DFT results

Compound; Symmetry; System; Functional; Remark; Result
CaPtSi; P213; -; r2SCAN; -; density of states within about 0.4 eV of the Fermi level 0.274 states/eV per atom
As2 Ga3 In1 N2; Pm; Sn-for-As substitution (Sn_{As}) (next to 3 Ga and 1 In), 1 in 8; r2SCAN; -; density of states within about 0.4 eV of the Fermi level 0.119 states/eV per atom
Ga1 Nb6 Ti1; Amm2; Si-for-Ga substitution (Si_{Ga}), 1 in 4; HSE03; -; density of states within about 0.4 eV of the Fermi level 0.907 states/eV per atom
In1 Ni3 Se2 Sn1; R-3m; neutral Sn monovacancy (V_{Sn}), 28-atom cell; HSE06; -; density of states within about 0.4 eV of the Fermi level 0.342 states/eV per atom
Fe3 Hf2 Mo1; R-3m; -; r2SCAN; not the ground state; "density of states within about 0.4 eV of the Fermi level 0.677 states/eV per atom; spin polarisation near the Fermi level 19.90 %; largest spin moment on one atom 2.413 μB"
Ni8CuAu2; C2/m; -; optPBE-vdW; -; "density of states within about 0.4 eV of the Fermi level 1.432 states/eV per atom; spin polarisation near the Fermi level -51.17 %; largest spin moment on one atom 0.608 μB"
B1 Mg2 Pd5 Pt1; I4mm; -; PBEsol; -; "density of states within about 0.4 eV of the Fermi level 0.521 states/eV per atom; energy of mixing from Mg2Pt6B and Mg2Pd6B in the Fm-3m structure -7.675 meV/atom"
trititanium aluminide (Ti3Al); Pm-3n; -; r2SCAN; -; density of states within about 0.4 eV of the Fermi level 1.372 states/eV per atom
Mo8 Ta3; C2/m; -; PBEsol; -; density of states within about 0.4 eV of the Fermi level 0.493 states/eV per atom
Ca1 Ga11 Pd1; P-1; -; r2SCAN; -; density of states within about 0.4 eV of the Fermi level 0.334 states/eV per atom
Ag1 Al7; P4/mmm; neutral Ag monovacancy (V_{Ag}), 32-atom cell; PBEsol; doubtful; density of states within about 0.4 eV of the Fermi level 0.382 states/eV per atom
P1 Te1 Y2; R-3m; As-for-P substitution (As_{P}), 25% As; r2SCAN-L; -; density of states within about 0.4 eV of the Fermi level 0.368 states/eV per atom
Al2 C2 Nb3 W1; P3m1; neutral N interstitial (N_{i}), 32-atom cell; r2SCAN; -; density of states within about 0.4 eV of the Fermi level 0.361 states/eV per atom
Ge2 Sb1 Ti5; I4/mcm; neutral Sb antisite on the Ge site (Sb_{Ge}), 32-atom cell; v2-sregTM; -; density of states within about 0.4 eV of the Fermi level 0.937 states/eV per atom
Ca2 Ga4 Sr1 Zn5; C2; -; HSE06; -; "density of states within about 0.4 eV of the Fermi level 0.305 states/eV per atom; energy of mixing from SrCa2Zn9 and SrCa2Ga9 in the R-3m structure -44.25 meV/atom"
Ga1 Mg2 Sn1 Sr2; P2_1/m; -; r2SCAN-L; -; density of states within about 0.4 eV of the Fermi level 0.442 states/eV per atom
Hf4 P1 Si1; P4/mcc; Ta-for-Hf substitution (Ta_{Hf}), 1 in 16; rev-vdW-DF2; -; density of states within about 0.4 eV of the Fermi level 0.419 states/eV per atom
Ag1 Pd5 Si1; P4/mmm; Pt-for-Pd substitution (Pt_{Pd}) (12-fold site), 1 in 20; r2SCAN; -; density of states within about 0.4 eV of the Fermi level 0.492 states/eV per atom
Co1 Mo2 Ni1; P4/mmm; neutral Ni monovacancy (V_{Ni}), 32-atom cell; r2SCAN; -; "density of states within about 0.4 eV of the Fermi level 0.770 states/eV per atom; spin polarisation near the Fermi level 10.27 %; net spin moment of the cell 7.387 μB; largest spin moment on one atom 1.371 μB"
Hf1 Se6 Ti1 V1; -; neutral Se monovacancy (v_{Se}) (next to 2 Hf and 1 Ti) in a sheet, 27-atom cell; PBEsol; -; "density of states within about 0.4 eV of the Fermi level 0.407 states/eV per atom; spin polarisation near the Fermi level 43.76 %; net spin moment of the cell 4.911 μB; largest spin moment on one atom 1.303 μB"
Au1 Bi1 Sr2; P4/mmm; neutral Sr monovacancy (V_{Sr}), 32-atom cell; r2SCAN; -; density of states within about 0.4 eV of the Fermi level 0.313 states/eV per atom
Mg4IrRhGe2; P-6m2; Si substituting for Ge (next to 3 Ir), 1 in 8; rev-vdW-DF2; doubtful; density of states within about 0.4 eV of the Fermi level 0.272 states/eV per atom
Ir2 Sn1 U2; P4/mbm; neutral Sn monovacancy (V_{Sn}), 30-atom cell; r2SCAN; -; "density of states within about 0.4 eV of the Fermi level 1.308 states/eV per atom; spin polarisation near the Fermi level 52.96 %; largest spin moment on one atom 1.812 μB"
Fe17 Ga6 Ni1; C2; -; r2SCAN; -; "density of states within about 0.4 eV of the Fermi level 0.592 states/eV per atom; spin polarisation near the Fermi level -41.96 %; largest spin moment on one atom 2.721 μB"
Sr2Zn4Ga3Ge; C222; neutral Ga-on-Zn antisite (site 1 of 3), 30-atom cell; HISS; -; density of states within about 0.4 eV of the Fermi level 0.271 states/eV per atom
Mo4 Ta3 Ti1; P4/mmm; Hf-for-Ta substitution (Hf_{Ta}) (site 2 of 3), 1 in 12; r2SCAN; -; density of states within about 0.4 eV of the Fermi level 1.039 states/eV per atom
CaPd2Sb; Pnma; La substituting for Ca, 1 in 8; r2SCAN; -; density of states within about 0.4 eV of the Fermi level 0.307 states/eV per atom
VRh3; Pm-3m; Bi substituting for Rh, 1 in 24; r2SCAN+rVV10; doubtful: the average over energy may be far from the value at the Fermi level itself, and can even change the other way; density of states within about 0.4 eV of the Fermi level 0.748 states/eV per atom
Al1 Au3 Sr2 Zn4; P-4m2; neutral Sr monovacancy (V_{Sr}), 30-atom cell; r2SCAN+SOC; -; density of states within about 0.4 eV of the Fermi level 0.393 states/eV per atom
Ge1 In1 La6 Pb1; P-6; -; vdW-DF-C09; -; density of states within about 0.4 eV of the Fermi level 1.266 states/eV per atom
Co1 Rh2 Sc4 Zn1; R-3m; La-for-Sc substitution (La_{Sc}) (next to 1 Co, 4 Rh, 6 Sc and 3 Zn), 1 in 16; r2SCAN; -; density of states within about 0.4 eV of the Fermi level 0.519 states/eV per atom
Mg3 Rh4 W1; I4/mmm; neutral Rh monovacancy (V_{Rh}), 32-atom cell; PBEsol; -; density of states within about 0.4 eV of the Fermi level 0.458 states/eV per atom